First-principles data

When an isolated sheet of CuAsO2 (P-1) (N = 3 layers) is calculated with r2SCAN+D3(BJ), the ionization energy is 4.53 eV.

We ran HSE06 hybrid DFT on Cd substituting for Zn in ZnBr2 (I-42d) (1 in 10) and found that its theoretical widest gap near the Fermi level is 4.491 eV and its theoretical gap between filled and empty levels is 4.491 eV.

When PdHfSi2 (Pmc2_1) is calculated with DFT-LDA, the theoretical band gap is 0.00 eV.

We ran GGA-PBEsol on ordered USi0.5Ge0.5O4 (I-4) and found that its density is 8.440 g/cm³, its mean distance to the nearest neighbour is 1.817 Å, its lattice constant a is 5.020 Å, its lattice constant c is 11.01 Å, its mean distance from Ge to its 4 nearest neighbours is 1.774 Å and its mean distance from Si to its 4 nearest neighbours is 1.663 Å.

We ran PET-OMat-S+D3(BJ) (machine-learned potential) on Y on the Zr site in ZrS2 (P6_3mc) (1 of 8 replaced) and found that its substitution energy is 0.46 eV.

We ran LDA+SOC on an isolated sheet of SiSe2 (P-4m2) (number of layers: 1) and found that its mean electron effective mass is 0.24 m_e.

We ran HISS on an ordered MnAs0.5Sb0.5(11-20) slab (P-6m2) (5.6 Å thick film) and found that its density of states within about 0.2 eV of the Fermi level is 0.254 states/eV per atom, its spin polarisation near the Fermi level is 97.96 % and its largest spin moment on one atom is 4.413 μB.

We ran r2SCAN+rVV10 on a CrMo4Nb(101) slab (P4/mmm) (11.8 Å thick film) and found that its density of states within about 0.2 eV of the Fermi level is 0.745 states/eV per atom.

We ran r2SCAN meta-GGA on a thin film exposing the (100) face of NiPt2Co (~9 Å thick ({110} of the parent tetragonal lattice), outermost Pt replaced by Pd) and found that its work function is 4.74 eV.

When an Al2Au3(100) slab (Pnma) (17.9 Å thick film) is calculated with r2SCAN+D4, the surface energy is 1.55 J/m2.

We ran optB88-vdW on Ag6BiAsO8 (R3) (remark: doubtful: it relaxed to a cell whose proportions differ from the given one's by over 8%) and found that its formation energy is -0.57 eV/atom.

When Al5Nb (C2/c) is calculated with GGA-PBEsol (remark: doubtful: the average over energy may be far from the value at the Fermi level itself, and can even change the other way), the density of states within about 0.4 eV of the Fermi level is 0.318 states/eV per atom.

We ran DFT-LDA on TaOBr2I (C2/m) (remark: doubtful: it includes the strain energy of another functional's geometry) and found that its formation energy is -1.84 eV/atom.

When a Bi2ZnO6(11-20) slab (P-31m) (8.2 Å thick film) is calculated with vdW-DF2, the electron affinity is 7.33 eV.

We ran GGA-PBEsol on a Zn2Ni3Mn(10-10) slab (P-3m1) (10.4 Å thick film) and found that its density of states within about 0.2 eV of the Fermi level is 0.526 states/eV per atom, its spin polarisation near the Fermi level is -6.14 % and its largest spin moment on one atom is 3.767 μB.

When BeZn2Te3 (P3m1) is calculated with GLLB-SC, the theoretical band gap is 2.56 eV.